We ran HSE06 hybrid DFT on CrFeH (Pmma) (-0.75% biaxial strain in the (100) plane) and found that its D(E) averaged from about 0.2 eV below to about 0.2 eV above E_F is 0.484 states/eV per atom.

We ran r2SCAN meta-GGA on Si₂Te₅ (C2/m, monoclinic) and found that its D(E) averaged from about 0.2 eV below to about 0.2 eV above E_F is 0.222 states/eV per atom.